First-principles data

Within r2SCAN+U, SrCo₃(PO₄)₃ [Imma, no. 74] (T = 600 K) is found to have a frequency below which heat is carried in 100 nm grains (50%) of 75 cm-1 and a frequency below which heat is carried in 100 nm grains (90%) of 338 cm-1.
Within r2SCAN+SOC, electrons in Ga₄BiAs₃ [Amm2, no. 38] (remark: The undoped crystal's own electrons and holes change the coefficient by 10 μV/K or more up to 10¹⁹ per cm³ at 300 K, up to 10¹⁹ at 600 K and up to 10²⁰ at 900 K, and the second set's often at heavier doping and lower temperature too. Those values hang on the overlap, and on giving electrons and holes the same relaxation time. r2SCAN can close a real gap. HSE06 gives these bands a gap of 0.04 eV) is found to have a highest power factor over relaxation time (with a coefficient of at least 100 microvolt per K, 600 K) of 24 ×10¹⁰ W/(m K² s).
Within HSE06+SOC, holes in GaS₂ [P1̄, no. 2] is found to have a highest power factor over relaxation time (300 K) of 15 ×10¹⁰ W/(m K² s), a highest power factor over relaxation time (600 K) of 24 ×10¹⁰ W/(m K² s) and a highest power factor over relaxation time (900 K) of 28 ×10¹⁰ W/(m K² s).
Within r2SCAN, La₁₃Gd₃O₂₄ [C2, no. 5] is found to have a vibrational free energy (50 K) of 48 meV/atom, a vibrational free energy (100 K) of 46 meV/atom, a vibrational free energy (200 K) of 33 meV/atom, a vibrational free energy (298 K) of 11 meV/atom, a vibrational free energy (600 K) of -95 meV/atom and a vibrational free energy (1000 K) of -294 meV/atom.